Computed values

At the optB88-vdW level, Ag1 Cu3 O2 in R-3m, No. 166 (remark: doubtful: the cell and its end members may not have kept one structure) shows a mixing energy relative to Cu2O and Ag2O in the Pn-3m structure of -20.21 meV/atom.